DFT results

crystal	case	theory	remark	electron-impact ionization rate coefficient (Maxwellian electrons, kT = 2 eV) [m³/s]	electron-impact ionization rate coefficient (Maxwellian electrons, kT = 3 eV) [m³/s]	electron-impact ionization rate coefficient (Maxwellian electrons, kT = 5 eV) [m³/s]	electron-impact ionization rate coefficient (Maxwellian electrons, kT = 10 eV) [m³/s]
gaseous W(CO)5(N2)	name: pentacarbonyl(dinitrogen)tungsten	binary-encounter-Bethe (BEB) theory on Hartree-Fock orbitals with an ωB97M-V threshold	not checked against measurements; its ionization threshold is unsure; Hartree-Fock's electronic state may differ from DFT's	1.1e-15	5.7e-15	2.8e-14	1.3e-13